Computed values

compound	space group	system	method	remark	result
stannite SnCoAg₂S₄	-	-0.8% biaxial strain in the (100) plane	r2SCAN	-	highest Γ-point phonon frequency of the simulation cell 342.8 1/cm; maximum site-projected spin moment 2.366 μB; energy relative to the unstrained structure 0.443 meV/atom; mean in-plane stress (negative in compression) -0.394 GPa
Bi₂Sn₂Te₅	No. 164	-	LDA	without LO-TO splitting	ω_max(Γ) 141 1/cm
GaIr₂Sc₃	No. 123	-	r2SCAN	-	D_calc 9.465 g/cc; mean nearest-neighbour distance 2.796 Å; a-axis length 3.228 Å; c-axis length 9.915 Å; average distance from the Ga site to its 14 nearest neighbors 3.038 Å
TlLuTe₂	No. 166	-	PET-OMAD-S (machine-learned potential)	-	atomic volume 31.8 A^3/atom